{"formula": "rhodium", "sg": "Fm-3m", "case": "Ti randomly substituted for Rh, defect-to-lattice-site ratio 12.0:100, frozen ions, orientationally averaged", "xc": "r2SCAN + Kubo-Greenwood on PBEsol geometries", "electrical resistivity in the T → 0 limit [μΩ·cm]": 35.7, "ρ_res/c (c = defect concentration) [μΩ cm per % of sites]": 3.0}
{"formula": "hexagonal lanthanum oxide", "sg": "P-3m1", "case": "Si incorporated on the La sublattice, charge 0, spin 1/2, about Cs symmetry, nucleus: O with 4 La at 2.33 to 2.44 Å, 2.44 Å from the atom with the most spin, mean of 2 alike", "xc": "DD-PBE0 on HSE06 geometries", "remark": "this charge is never the stable one; probably depends on the cell's size", "isotropic part of the ¹⁷O hyperfine tensor [MHz]": -2.38, "anisotropic part b of the ¹⁷O hyperfine interaction (A∥ = a_iso + 2b) [MHz]": -4.23, "oxygen-17 quadrupole coupling constant (QCC) [MHz]": 1.01, "∫(ρ↑ − ρ↓) dV over the atom's Voronoi cell [electrons]": 0.080}